1. Ca5VO6 (space group C2/m): r2SCAN maximum local moment m_max 2.23 Bohr magnetons, lowest energy among non-FM spin configurations, referenced to FM -70 meV per magnetic atom
2. Ga₂SiTe (space group #122), temperature: 300, bands: hse06, carriers: electrons, doping: 19: AMSET without the carriers' screening of phonons (r2SCAN's bands fitted to HSE06's, with spin-orbit coupling) AMSET-calculated electron mobility μ_e at 300 K 230 cm²/(V s), AMSET electron mobility along the second-best axis at 300 K 285 cm²/(V s), relative contribution of polar optical phonons to electron scattering in the pure crystal at 300 K 87 %, electron POP scattering rate at 300 K (undoped crystal) 16.0 per ps, μ_e (n = 10¹⁹ cm⁻³, 300 K, AMSET) 126 cm²/(V s), electrical conductivity at an electron concentration of 10¹⁹ cm⁻³ and 300 K (AMSET) 202 S/cm
3. Zn2SnSiN4 (space group Pmn21): HSE06 calculated minimum vertical gap between the valence and conduction bands 2.59 eV, calculated band-gap energy (incl. SOC) 2.59 eV, crystal density 5.90 g/cc, energy relative to the most stable decomposition products 34 meV per atom
4. VOF₂ (space group #108): PBE0 maximum local moment m_max 0.71 Bohr magnetons, saturation magnetisation μ_0M_s 0.00 T, lowest energy among non-FM spin configurations, referenced to FM -11 meV per magnetic atom
5. TlCu4Se3 (space group P4/mmm): r2SCAN V/N 19.4 A^3/atom
6. Zn₂Ge₂AsP₃ (space group #5): r2SCAN crystal density 4.49 g/cc, energy relative to the most stable decomposition products 3 meV per atom, atomisation energy per atom 3.23 eV/atom
7. Y4SbSe3 (space group R-3m), spin-orbit: if heavy: the bands' velocities (r2SCAN, with PBEsol's spin-orbit correction) unscreened free-carrier plasma energy (r2SCAN meta-GGA, any SOC correction included) 4.51 eV
8. ScTi₂Co₃ (space group #123): r2SCAN+rVV10 shear modulus μ 87 GPa, Young's modulus E 218 GPa
9. TiN: r2SCAN ρ_el-ph (T = 300 K, lowest-resistivity direction) 16.33 uOhm cm
10. Fe3Zn4 (space group P63/m): r2SCAN V/N 12.8 A^3/atom
11. Zr₂PTe₂ (space group #166): r2SCAN, from the Fermi surface average plasma frequency 3.69 eV
12. ilmenite-type ZnGeO₃ (space group #148): PBEsol E_form -1.65 eV/atom